| formula | symmetry | system | theory | remark | result |
|---|---|---|---|---|---|
| Na2Ca3B5O8(SO4)2(OH)2Cl | C2/c | Cl vacancy | r2SCAN with HSE06 band edges | - | transition level ε(+/-) measured from the VBM 5.00 eV; transition level ε(+/-) measured down from the CBM 2.50 eV |
| monoclinic Y4Ga2O9 | #14 | interstitial O (O_i) | HSE06 | - | transition level ε(3+/2+) measured from the VBM 0.06 eV; transition level ε(3+/2+) measured down from the CBM 5.27 eV; transition level ε(2+/+) measured from the VBM 0.23 eV; transition level ε(2+/+) measured down from the CBM 5.11 eV; transition level ε(+/0) measured from the VBM 0.82 eV; donor ionization energy (+/0) 4.51 eV |
| GaVO4 | Cmcm | Si on V's site | r2SCAN with HSE06 band edges | - | acceptor ionization energy (0/-) 1.76 eV; transition level ε(0/-) measured down from the CBM 3.00 eV |
| Hf7ZrO16 | P1 | Al on Zr's site | DD-RSH-CAM | - | transition level ε(+/-) measured from the VBM 1.99 eV; transition level ε(+/-) measured down from the CBM 4.96 eV |
| diamond cubic Si | #227 | C–S complex (C_Si–S_Si) | HSE06 | - | transition level ε(+/0) measured from the VBM 0.42 eV; donor ionization energy (+/0) 0.73 eV |
| monoclinic Sr(SCN)2 | #15 | F substituting for S (F_S) | HSE06 | - | transition level ε(+/-) measured from the VBM 1.17 eV; transition level ε(+/-) measured down from the CBM 3.84 eV |
| ErCuS2 | Pnma, No. 62 | erbium on the copper site | HSE06 | 4f levels left out | transition level ε(2+/+) measured from the VBM 2.03 eV; transition level ε(2+/+) measured down from the CBM 0.63 eV; transition level ε(+/0) measured from the VBM 2.29 eV; donor ionization energy (+/0) 0.37 eV; acceptor ionization energy (0/-) 2.61 eV; transition level ε(0/-) measured down from the CBM 0.05 eV |
| takedaite (Ca3(BO3)2) | - | B vacancy (V_B) | r2SCAN with HSE06 band edges | - | transition level ε(2+/+) measured from the VBM 0.76 eV; transition level ε(2+/+) measured down from the CBM 5.99 eV; transition level ε(+/0) measured from the VBM 2.35 eV; donor ionization energy (+/0) 4.41 eV; acceptor ionization energy (0/-) 2.35 eV; transition level ε(0/-) measured down from the CBM 4.41 eV |